First-principles data

Calculations on the reaction N-H* + Si3H8 → N-SiH(SiH3)2* + H2 on amorphous Si3N4 with 4.3 NH2 and 4.3 NH per nm² (1.16 nm² cell) with rev-vdW-DF2//r2SCAN+rVV10 (remark: r2SCAN+rVV10 missed its lab check on barriers; a higher saddle may lie on the way; a lower path may exist; its edge-sharing tetrahedra may be unusually reactive; one patch of a glass that a learned potential made; the slab has a lower form) yield an activation barrier (from the adsorbed state) of 1.39 eV and a transition-state energy (relative to the separated reactants) of 0.86 eV.
Calculations on the reaction Ru(C6H6)(chd) → Ru(C6H6)* + chd (with further changes of bonds; Ru(C6H6)(chd) = (benzene)(1,3-cyclohexadiene)ruthenium) on a-SiO₂ with a surface OH coverage of 4.1 per nm² (1.45 nm² cell) with ωB97M-V//r2SCAN+rVV10 (remark: r2SCAN+rVV10 missed its lab check on barriers; a lower path may exist; one patch of a glass that a learned potential made; other bonds change too; the products lie above the transition state; the slab has a lower form) yield an activation barrier (from the adsorbed state) of 1.90 eV and a transition-state energy (relative to the separated reactants) of 0.74 eV.
With RPBE//r2SCAN+rVV10, we obtain for the etch step (*Si)2SiCl2 + Cl2(g) → (*Si)SiCl3 + *SiCl (Cl2 breaking the Si-Si back bond; once the site has reacted with 1 Cl2) on dimer-reconstructed Si(100)-(2×1) surface with each dimer atom capped by one Cl (1.18 nm² cell) (remark: r2SCAN+rVV10 missed its lab check on barriers; a lower path may exist; includes the strain of a crowded layer) an activation barrier (from the adsorbed state) of 1.16 eV, a transition-state energy (relative to the separated reactants) of 1.30 eV, a reverse barrier of 2.78 eV and an overall barrier (largest rise from any state to a later one) of 1.30 eV.
Calculations on the ligand transfer F* + BCl3 → Cl* + BFCl2, which hands Cl to a top Hf atom (originally bonded to 5 F and 3 O; already with 1 Cl in place of as many F) on F-terminated m-HfO₂(1̄11) (18.3 F nm⁻²) (1.31 nm² cell) with rev-vdW-DF2//r2SCAN+rVV10 (remark: r2SCAN+rVV10 missed its lab check on barriers; a lower path may exist; a surface atom is also pulled from its site; the starting surface has a lower form; the surface is metastable, as it has a lower form) yield an activation barrier (from the adsorbed state) of 0.83 eV, a transition-state energy (relative to the separated reactants) of 0.51 eV, a reverse barrier (from the adsorbed products) of 0.85 eV and an overall barrier (largest rise from any state to a later one, desorption included) of 0.83 eV.
With RPBE//r2SCAN+rVV10, we obtain for the reaction Ge (second layer) + Si (top layer) → Ge (top layer) + Si (second layer) (direct exchange between the top two layers; the two bonded atoms swap places directly, with no adatom or vacancy to help) on bare Si(001)-(2×1) surface, biaxial strain +3.0% (2.51 nm² cell) (remark: not checked against measurements; a bare dimer is flat rather than buckled in some state; a higher saddle may lie on the way; a structure isn't fully relaxed; on this stretched face a flat dimer may be lower; other bonds change too) an activation barrier of 1.51 eV and a reverse barrier (from an intermediate) of 1.82 eV.
Calculations on the reaction H(g) + NH2* → NH* + H2(g) (abstraction by a radical) at a surface C atom on otherwise H-passivated 4H-SiC (0001̄) surface (a neighbouring C bears H, 0.98 nm² cell) with r2SCAN+rVV10 (remark: this method missed its lab check on barriers; no saddle was found) yield an activation barrier (from the start of the path) of 0.00 eV and an overall barrier (largest rise from any state to a later one, desorption included) of 0.07 eV.